Calculated properties

compound; theory; remark; single-path rate of terrace migration by hopping at 25 °C [s⁻¹]; single-path rate of terrace migration by hopping at 100 °C [s⁻¹]; single-path rate of terrace migration by hopping at 250 °C [s⁻¹]; single-path rate of terrace migration by hopping at 400 °C [s⁻¹]
a single Zn adatom at a close-packed step of Ir(100); transition-state theory on r2SCAN+rVV10; this method missed its lab check on barriers; 0.69; 260; 220000; 9.3e+06